Simulation summary

Within HSE06 + Boltzmann transport with a constant mean free path, orthorhombic YRh3Si2 (space group Imma, no. 74) (crystal structure from r2SCAN, cell edges c, a, b in order of increasing length) (remark: the same calculation in r2SCAN missed its lab check; so anisotropic that a polycrystal's value can lie far from the mean) is found to have a single-band carrier concentration at 295 K from the absolute value of the mean RH of 0.285 ×10²² cm⁻³ and a μH/λ at 295 K (mean free path λ in nm) of 5.05 cm2/V·s.
The reaction Zn* + F* + Hacac(g) → Zn(acac)* + HF(g) at a top Zn atom (originally bonded to 4 F and 1 O) on fluorinated ZnO(10-10) in the wurtzite structure, 11.9×10¹⁴ F/cm² (surface unit cell of 1.34 nm²) was studied in rev-vdW-DF2//r2SCAN+rVV10 (remark: not checked against measurements; the surface is metastable, as it has a lower form), where its ΔE of ligand uptake equals -0.48 eV.
2H-phase MoSe2 (P63/mmc) with 2% V-for-Mo substitution (dopant concentration 3.2×10²⁰ cm⁻³) (bulk layered host at its undoped r2SCAN+rVV10 lattice constants, regularly spaced neutral dopants, without spin-orbit effects) was studied in TASK on r2SCAN+rVV10 geometries (remark: not checked against measurements), where its host-core-aligned shift of the valence band maximum (VBM) with doping equals 0.053 eV, its valence-band-edge spectral weight after doping equals 95 %, its vanadium character of the valence band edge equals 4.7 %, its host-core-aligned shift of the conduction band minimum (CBM) with doping equals 0.018 eV, its fraction of spectral weight preserved at the conduction band edge equals 99 % and its projection of the CBM state onto V equals 0.8 %.
the gas-phase dissociation TeO2Cl⁻ → TeO2⁻ + Cl was studied in ωB97M-V//ωB97X-D3(BJ) (remark: not checked against measurements), where its dissociation energy at 0 K equals 3.41 eV.
SiBrCl(ads) → SiCl(ads) + Br(ads) on TiSi(210) (Si termination, b < c < a setting) was studied in rev-vdW-DF2 (remark: this method missed its lab check), where its Ea from the adsorbed reactant equals 0.12 eV.
Within r2SCAN+rVV10, H2S adsorbate on the clean (111) surface of iridium (molecular adsorbate, areal density 0.98 nm⁻²) (remark: at best metastable, as a reacted form is lower in r2SCAN+rVV10) is found to have a deformation energy of the surface of 0.10 eV, a deformation energy of the adsorbate of 0.01 eV, an interaction energy of the deformed adsorbate and surface of -1.33 eV, a ΔEc,nl on adsorption (nonlocal dispersion term) of -0.25 eV, a change in zero-point vibrational energy on adsorption of 0.09 eV and a highest harmonic wavenumber of the adsorbate of 2554 cm^-1.
Within LAK + Boltzmann transport with a constant mean free path, zeta-CoZn13 (r2SCAN-optimized geometry, lattice parameters a > b > c) (remark: the same calculation in r2SCAN missed its lab check) is found to have a direction-averaged ordinary low-field Hall coefficient RH at 295 K (negative for electrons) of 2.68 ×10⁻¹⁰ m³/C.
The initial uptake of GeH4 with no inhibitor on Si(100)-(2×1), with one Cl on each dimer atom versus amorphous SiO2 with 4.1 OH per nm² (precursor at 10 Pa) was studied in transition-state theory on optB88-vdW//r2SCAN+rVV10 (no better than guessing on published processes) (remark: r2SCAN+rVV10 missed its lab check on sticking probabilities; first steps on ideal surfaces, not a film's selectivity; one patch of a glass that a learned potential made; the limits are for a further step that takes 1 s or no time; the reference surface relaxed to a lower form; the slab has a lower form; this approach missed its lab check on selectivity; uptake on Cl-terminated Si is rough), where its lower limit of log₁₀[r_uptake(Cl-terminated Si)/r_uptake(SiO2)] at 400 °C equals -6.6, its lower limit of log₁₀[r_uptake(Cl-terminated Si)/r_uptake(SiO2)] at 500 °C equals -7.3, its lower limit of log₁₀[r_uptake(Cl-terminated Si)/r_uptake(SiO2)] at 600 °C equals -8.0, its upper limit at 400 °C of log10(uptake rate on Cl-terminated Si / uptake rate on SiO2) equals -0.7, its upper limit at 500 °C of log10(uptake rate on Cl-terminated Si / uptake rate on SiO2) equals -0.5 and its upper limit at 600 °C of log10(uptake rate on Cl-terminated Si / uptake rate on SiO2) equals -0.4.
Within LAK on r2SCAN geometries, an O vacancy (charge +1; the missing O was bonded to 4 In; nearest metals In at 2.2 Å, In at 2.2 Å, In at 2.3 Å, In at 2.7 Å and In at 3.8 Å) in amorphous In-Ga-Zn-O (In:Ga:Zn = 4:1:1) (remark: not checked against measurements; a learned potential made the glass; it may ionize in a larger cell; this form is never the stable one in HSE06) is found to have a standard deviation of the full EPR spectrum due to In, Ga and H hyperfine splittings of 180.5 mT, a square root of the second central moment of the full EPR spectrum due to In, Ga and H hyperfine interactions without the nucleus contributing most of 81.9 mT and a participation ratio P of the spin distribution (~170-atom cell, whole cell = 1) of 0.100.
Oxygen-site fluorine in α-Al2O3 (space group R-3c, no. 167) was studied in HSE06 hybrid DFT (remark: this charge state isn't settled), where its minimum F–Al interatomic distance in charge state -1 equals 1.74 angstrom and its off-center displacement of F (charge state -1) equals 1.17 angstrom.
Within HSE06 on r2SCAN geometries, an O atom (neighbours Zn at 1.92 Å (which has 4 O), In at 2.03 Å (4 O), In at 2.09 Å (6 O); 3.18 Å from the defect) at an O vacancy (charge +1; the missing O was bonded to 1 In and 2 Zn; nearest metals Zn at 1.6 Å, In at 2.0 Å, Zn at 2.5 Å, Zn at 3.3 Å and Zn at 3.4 Å) in amorphous In-Ga-Zn-O (In:Ga:Zn = 2:1:3) (remark: a learned potential made the glass; the structure isn't a minimum in HSE06; it may ionize in a larger cell; this form is never the stable one in HSE06) is found to have a s-orbital spin population in the atom's PAW sphere of 0.007 electrons and a p component of the local spin magnetization in the PAW sphere of 0.071 electrons.
Within PBEsol on r2SCAN geometries, the model's 28 Zr atoms bonded to seven O in the orthorhombic Hf0.5Zr0.5O2 in a stack of orthorhombic Hf0.5Zr0.5O2 film between (001)-oriented tungsten electrodes, with 6.0 extra oxygen atoms per square nanometer (remark: atoms' shifts narrowly missed their lab check; one small model of the interface; the stack has a lower, rebuilt form; the shift's zero is unsure by a few tenths of an eV) is found to have a mean initial-state Zr 3d binding-energy shift (relative to the mean line 3 to 5.5 Å from the metal in the orthorhombic Hf0.5Zr0.5O2) of 0.07 eV, a lowest initial-state Zr 3d binding-energy shift (relative to the mean line 3 to 5.5 Å from the metal in the orthorhombic Hf0.5Zr0.5O2) of -0.24 eV and a highest initial-state Zr 3d binding-energy shift (relative to the mean line 3 to 5.5 Å from the metal in the orthorhombic Hf0.5Zr0.5O2) of 0.33 eV.